{"compound": "monoclinic SbAsP2", "space_group": "Cm, #8", "method": "SCAN+rVV10", "atomic volume [Å^3/atom]": 25.5}